Formula & Space group & System & Theory & Calculated band gap [eV] \\
\hline
monoclinic VMoS2TeSe & Pm, #6 & - & HSE06+D3(BJ) & 0.00 \\
rhombohedral GeSi5 & R32, #155 & (0001) facet, slab thickness 12.7 Å, H-passivated & HISS & 1.55 \\
monoclinic LaLu5Nb2O14 & C2/m, #12 & - & PBEsol & 2.76 \\
VPt6Pd & P4/mmm & - & HSE06 & 0.00 \\